Compound, Space group, Case, Method, e²Qq/h (¹⁴N) [MHz], ∫(ρ↑ − ρ↓) dV over the atom's Voronoi cell [electrons]
β-trisilicon tetranitride, -, "Pt-on-Si substitution (PtSi), charge +1, spin 1/2, about Cs symmetry, nucleus: N with 2 Si at 1.74 Å and 1 Pt at 1.84 Å, 1.84 Å from the atom with the most spin", r2SCAN on HSE06 geometries, -1.44, 0.088
gallium(III) nitride (GaN), -, "Ga antisite on the N site (GaN), charge -1, spin 1/2, about Cs symmetry, nucleus: N with 4 Ga at 1.91 to 1.98 Å, 3.27 Å from the atom with the most spin", r2SCAN on HSE06 geometries, -0.76, 0.035
wurtzite AlN, P63mc, "O on N's site next to a vacancy of N, charge +1, spin 1/2, about Cs symmetry, nucleus: N with 4 Al at 1.88 to 1.90 Å, 3.56 Å from the atom with the most spin, mean of 2 alike", r2SCAN on HSE06 geometries, -0.33, 0.031
sinoite (disilicon dinitride oxide), -, "N–vacancy defect pair (NO–VO), charge 0, spin 1/2, about Cs symmetry, nucleus: N with 2 Si at 1.69 Å, part of the defect and with the most spin", r2SCAN on HSE06 geometries, 5.07, 0.782